{"compound": "Sr₆Bi₃IBr₂", "space_group": "C2/m", "system": "(001) biaxial strain, ε = +1.5%", "method": "HSE", "d_max from Sr to its first coordination shell [angstrom]": 3.583, "lattice strain perpendicular to the (001) planes [%]": -1.467}
{"compound": "BaSr2CaSe4", "space_group": "P2/m", "system": "-2% uniaxial strain along [100]", "method": "HSE", "d_max from Sr to its first coordination shell [angstrom]": 3.195, "mean lateral strain ε_lat [%]": 0.546}
{"compound": "BaSrMgAs₂", "space_group": "Cmc2₁", "system": "at a pressure of 1 GPa", "method": "r²SCAN", "d_max from Sr to its first coordination shell [angstrom]": 3.338, "volume change [%]": -2.423}
{"compound": "Sr2Au", "space_group": "Pnnm", "system": "+2.4% biaxial strain in the (010) plane", "method": "r²SCAN", "d_max from Sr to its first coordination shell [angstrom]": 3.144, "lattice strain perpendicular to the (010) planes [%]": -2.400}
{"compound": "KSrI₃", "space_group": "Cmcm", "method": "r²SCAN", "d_max from Sr to its first coordination shell [angstrom]": 3.298}
{"compound": "Ba₃Sr₄O₇", "space_group": "Immm", "system": "uniaxially strained by -2.4% along [001]", "method": "r²SCAN", "d_max from Sr to its first coordination shell [angstrom]": 2.693, "mean lateral strain ε_lat [%]": 0.644}
{"compound": "SrZn₂O₃", "space_group": "Immm", "method": "GGA-PBEsol", "d_max from Sr to its first coordination shell [angstrom]": 2.693}
{"compound": "SrAl₂O₄", "space_group": "Pnma", "system": "at a pressure of 5 GPa", "method": "r²SCAN", "d_max from Sr to its first coordination shell [angstrom]": 2.573, "volume change [%]": -2.522}
{"compound": "BaSrO4", "space_group": "Cmmm", "system": "-1% biaxial strain in the (100) plane", "method": "r²SCAN", "d_max from Sr to its first coordination shell [angstrom]": 2.729, "lattice strain perpendicular to the (100) planes [%]": 0.564}
{"compound": "SrSn₄Se₅", "space_group": "Immm", "system": "uniaxially strained by -2% along [010]", "method": "r²SCAN", "d_max from Sr to its first coordination shell [angstrom]": 3.112, "mean lateral strain ε_lat [%]": 0.185}
{"compound": "SrLi₂GeS₂Se₂", "space_group": "C2", "system": "(001) biaxial strain, ε = -2%", "method": "r²SCAN", "d_max from Sr to its first coordination shell [angstrom]": 3.349, "lattice strain perpendicular to the (001) planes [%]": 1.486}
{"compound": "SrSnO₃", "space_group": "Cmcm", "system": "uniaxially strained by -1.6% along [100]", "method": "r²SCAN", "d_max from Sr to its first coordination shell [angstrom]": 2.640, "mean lateral strain ε_lat [%]": 0.271}
{"compound": "Sr₂MgAlIn₂", "space_group": "Cm", "system": "uniaxially strained by +0.75% along [010]", "method": "r²SCAN", "d_max from Sr to its first coordination shell [angstrom]": 4.303, "mean lateral strain ε_lat [%]": -0.190}